GGA-PBEsol gives the (001) surface of rock-salt ZnO [Fm-3m] (8.5 Å film) an IP of 5.20 eV. When ZnO (P63mc) is measured, the ionisation energy is 7.47 eV (valence band maximum relative to vacuum).
GGA-PBEsol gives the (001) surface of YNbO4 [P2/c] (13.1 Å film) an IP of 7.24 eV.
HSE06@PBE predicts that monoclinic Be3ZnSTeSe2(010) surface [Cm, no. 8] (15.2 Å thick layer) has an IP of 6.20 eV.
PBE+D4 predicts that a (010)-oriented surface of sinoite (disilicon dinitride oxide) (5.5 Å thick layer) has an IP of 6.39 eV.